DFT results

Compound	Symmetry	Case	Method	Remark	Result
HZO (HfZrO₄)	Pc, no. 7	scandium incorporated on the hafnium sublattice, N↑ − N↓ equivalent to 1 μB at q = 0 and 0 μB at q = -1	DD-r²SCAN + one-dimensional multiphonon theory with HSE06 coupling	the same atoms are lower as another defect; the host also self-traps holes; from an extrapolated curve; near or past the s-wave limit, so it only shows fast capture; such values missed their lab check badly, and real capture can be far faster	σp (direct multiphonon, 300 K, q = -1) 4.7e-13 cm²
bixbyite indium sesquioxide	Ia3̄, no. 206	cobalt incorporated on the indium sublattice, on In bonded to 6 O at 2.18 Å on average, magnetization 4 μB per cell at charge 0 and 3 μB per cell at charge -1	HSE06 + one-dimensional multiphonon theory	the carrier changes its orbital on the way; a real capture probably passes through an excited state; other routes probably dominate; such values missed their lab check badly, and real capture can be far faster	electron trapping cross-section at 300 K, direct multiphonon mechanism, trap charge 0 before capture 4.5e-20 cm²; electron trapping cross-section at 150 K, direct multiphonon mechanism, trap charge 0 before capture 5.2e-20 cm²; electron trapping cross-section at 450 K, direct multiphonon mechanism, trap charge 0 before capture 4.2e-20 cm²; electron capture coefficient Cn at 300 K by direct multiphonon capture, initial charge state 0 1.1e-12 cm³/s; Eσ for electron capture near 300 K, initial charge state q = 0 0.00 eV